First-principles data

According to r2SCAN with half a core hole, an O atom (neighbours Ga at 1.84 Å (which has 4 O), In at 2.11 Å (5 O), In at 2.14 Å (5 O)) in amorphous InGaZnO4 (defect-free, quenched sample 3, 1 eV broadening, energy scale calibrated to ZnO's measured peak) (remark: such values missed their lab check; a learned potential made the glass) has an E_onset (O K-edge, σ = 0.25 Mb) of 531.31 eV, a centroid energy of the O K-edge absorption spectrum between 528 and 548 eV of 538.90 eV, an O K-edge NEXAFS peak position (1st of 2) of 538.9 eV and an energy of the 2nd of 2 peaks in the O K-edge XANES of 543.5 eV.